Computed values

compound & symmetry & system & theory & remark & result \\
\hline
Pb$_{6}$MgS$_{7}$ & C2/m & - & MACE-MPA-0 (machine-learned potential) & - & min. optical phonon freq. at Γ (imag. as negative) -141.6 cm-1 \\
Mo$_{3}$Ta$_{2}$ & R$\bar{3}$m & neutral Ta$_\text{Mo}$ defect (next to 4 Mo and 4 Ta), 35-atom cell, Ta-rich & HSE06 & doubtful: it includes the strain energy of another functional's geometry & formation enthalpy -0.36 eV \\
Cu$_{4}$Pd$_{4}$Mn (110) surface & I4/mmm & 11.1 Å film & PBEsol & - & density of electronic states g(E) within roughly 0.2 eV on either side of the Fermi level 0.461 states/eV per atom; spin polarisation near the Fermi level 1.73 %; largest atomic spin magnetic moment 3.654 Bohr magnetons \\
ordered Mg$_{0.5}$Cd$_{0.5}$ZnSiO$_{4}$ & Pm & - & HSE06 & - & theoretical band gap E$_{g}$ 4.08 eV \\